First-principles data

r2SCAN on HSE06 geometries predicts that Ga on Sn's site in rutile SnO2 (P42/mnm) (charge 0, spin 1/2, about C2v symmetry, nucleus: Sn with 6 O at 2.05 to 2.09 Å, 4.84 Å from the atom with the most spin, mean of 4 alike) (remark: the isotropic part lacks core polarization) has an isotropic ¹¹⁹Sn hyperfine coupling constant A_iso of 20.1 MHz and an axial component b of the tin-119 hyperfine tensor (A∥ = A_iso + 2b) of -0.46 MHz.